Simulation summary

(100)-oriented Sc₅SbSe₅ surface in No. 12, t_film = 5.8 Å | r2SCAN meta-GGA | surface energy: 1.40 J m-2
(010)-oriented AgCu₅ surface in No. 38, t_film = 7.9 Å | MACE-MPA-0 (machine-learned potential) | surface energy: 1.19 J m-2
(100)-oriented Y₅CS₅ surface in No. 12, t_film = 5.7 Å | HSE12 (remark: doubtful: it includes the strain energy of another functional's geometry) | surface energy: 1.44 J m-2
(112̄0)-oriented MgVN₂ surface in No. 166, t_film = 7.2 Å | DFT-LDA (remark: doubtful: it includes the strain energy of another functional's geometry) | surface energy: 2.46 J m-2